| formula | symmetry | system | method | remark | result |
|---|---|---|---|---|---|
| AlN | - | Sb-on-N substitution (Sb_N), net spin 0 μB at charge 0 and 1 μB at charge -1 | DD-r2SCAN | - | mass-weighted structural difference ΔQ = (Σ mi ΔR_i²)^½ between charge states 0 and -1 2.31 amu^½ Å; largest shift in atomic position between the relaxed 0 and -1 charge states 0.19 Å |
| BiSbTe3 | P2/m | interstitial Cl, an ordered alloy | DD-RSH-CAM | - | Cl–Te nearest-neighbour bond length for charge +1 2.68 Å; Cl–Bi nearest-neighbour bond length for charge -1 2.96 Å |
| Si | - | As-As pair (As_Si–As_Si), net spin 0 μB at charge +2 and 1 μB at charge +1 | HISS | the pair isn't bound at some charges; such values missed their lab check | structural relaxation energy of the q = +2 state from the atomic positions of the q = +1 state 0.30 eV; Huang–Rhys S of the final charge state +2 after a vertical transition at the geometry of charge state +1 11; effective phonon energy at charge +2, +2/+1 configuration coordinate 27 meV; structural relaxation energy of the q = +1 state from the atomic positions of the q = +2 state 0.22 eV; Huang–Rhys S of the final charge state +1 after a vertical transition at the geometry of charge state +2 11; effective phonon energy at charge +1, +2/+1 configuration coordinate 21 meV |
| reaction Si3H8* → SiH3SiH2* + SiH3* on Co/Si-terminated CoSi(100) precovered with 2.6 acac per nm² | - | 1.56 nm² cell, acac: acetylacetonate | harmonic transition-state theory on r2SCAN+rVV10//rev-vdW-DF2 | the same calculation in rev-vdW-DF2 missed its lab check on clean surfaces' barriers; an adsorbate has partly split; it may split as it lands; the slab's lower magnetic state isn't used | log10(kf/s⁻¹) at 200 °C 0.8; log10(kf/s⁻¹) at 300 °C 2.8; log10(kf/s⁻¹) at 400 °C 4.3 |